First-principles data

formula; space group; case; functional; remark; calculated VBM–CBM gap [eV]; lab value
ScInN2(001); #141; 9.1 Å film; LAK; -; 0.72; -
tetragonal WO3(100); #130; 7.9 Å film; DFT-PBE; -; 1.62; bulk WO3 (P21/c): band gap 2.7 eV (indirect)
SrHfSi3O9; #188; -; HSE06@PBE; -; 6.59; -
LaAlTa2O8; Cm; -; DFT-HSE06; -; 4.76; -
CdMg2ZnTe4; #6; -; DFT-HSE06; -; 2.40; -
Na5LiC6; #44; -; HSE06@PBE; -; 4.67; -
Pb4SnS3Te2; #107; -; DFT-PBE; doubtful: the gap is so narrow that the bands may be crossed or inverted; 0.04; -
HgAlInSe4; C2; -; PBEsol+D3(BJ); -; 0.92; -